DFT results

r2SCAN meta-GGA run on tetragonal FeGeAl [I4mm, No. 107] finished: v_L (polycrystal) = 6.413 km s⁻¹, transverse elastic wave velocity in the polycrystal = 3.676 km s⁻¹, Debye characteristic temperature from elastic data = 517.7 K
r2SCAN meta-GGA run on cubic PtCo4Nb [F-43m, No. 216] (remark: doubtful) finished: v_L (polycrystal) = 5.403 km s⁻¹, transverse elastic wave velocity in the polycrystal = 2.702 km s⁻¹, Debye characteristic temperature from elastic data = 388.0 K
HSE12s run on L12 AgCu3 [Pm-3m] finished: v_L (polycrystal) = 4.143 km s⁻¹, transverse elastic wave velocity in the polycrystal = 2.074 km s⁻¹, Debye characteristic temperature from elastic data = 289.8 K
r2SCAN meta-GGA run on orthorhombic Mn2Hf2N [Cmmm, No. 65], on the lattice of Hf2Ti2N finished: v_L (polycrystal) = 4.174 km s⁻¹, transverse elastic wave velocity in the polycrystal = 2.674 km s⁻¹, Debye characteristic temperature from elastic data = 343.0 K
PET-OMAD-S+D3(BJ) (machine-learned potential) run on cubic Rh3IrZr4As4 [P-43m, No. 215] finished: v_L (polycrystal) = 5.547 km s⁻¹, transverse elastic wave velocity in the polycrystal = 2.692 km s⁻¹, Debye characteristic temperature from elastic data = 344.1 K
DFT (PBEsol) run on orthorhombic AlMn2MoB4 [Pmmm, No. 47] finished: v_L (polycrystal) = 8.353 km s⁻¹, transverse elastic wave velocity in the polycrystal = 4.990 km s⁻¹, Debye characteristic temperature from elastic data = 790.6 K
PET-OMAD-S (machine-learned potential) run on cubic LuLiCs2I6 [Fm-3m, No. 225] finished: v_L (polycrystal) = 1.995 km s⁻¹, transverse elastic wave velocity in the polycrystal = 0.957 km s⁻¹, Debye characteristic temperature from elastic data = 93.53 K
PET-OMat-S (machine-learned potential) run on cubic FeMn2Cr [Fm-3m, No. 225] (remark: doubtful: the cell is unstable against strain in DFT) finished: v_L (polycrystal) = 5.466 km s⁻¹, transverse elastic wave velocity in the polycrystal = 3.110 km s⁻¹, Debye characteristic temperature from elastic data = 454.6 K
DFT (PBEsol) run on orthorhombic HfGeO4 (hafnium germanate) [Cmmm, No. 65] finished: v_L (polycrystal) = 6.922 km s⁻¹, transverse elastic wave velocity in the polycrystal = 3.809 km s⁻¹, Debye characteristic temperature from elastic data = 569.6 K
SevenNet-0 (machine-learned potential) run on cubic TiMg6O8 [Fm-3m, No. 225] finished: v_L (polycrystal) = 8.110 km s⁻¹, transverse elastic wave velocity in the polycrystal = 4.622 km s⁻¹, Debye characteristic temperature from elastic data = 701.3 K
r2SCAN meta-GGA run on rock-salt tin monosulfide [Fm-3m, No. 225] finished: v_L (polycrystal) = 4.474 km s⁻¹, transverse elastic wave velocity in the polycrystal = 2.543 km s⁻¹, Debye characteristic temperature from elastic data = 289.6 K; vs expt.: SnS (Pnma): longitudinal speed of sound = 3715 m/s, or 3.715 km/s (ultrasonic pulse echo), transverse speed of sound = 1701 m/s (ultrasonic pulse echo), Debye temperature = 198 K (from elastic constants, ultrasonic pulse echo)
PET-OMat-S (machine-learned potential) run on ZrMo2Mn [F-43m] finished: v_L (polycrystal) = 5.406 km s⁻¹, transverse elastic wave velocity in the polycrystal = 2.648 km s⁻¹, Debye characteristic temperature from elastic data = 353.0 K